Simulation summary

| formula | space group | system | functional | mean distance to the nearest neighbour [Å] | distance between the film's outermost nuclei [Å] | shortest distance between two atoms [Å] |
|---|---|---|---|---|---|---|
| MoNbPd<sub>4</sub> | Pmmm, no. 47 | (110) surface, slab thickness = 6.8 Å | r2SCAN | 2.695 | 4.586 | 2.584 |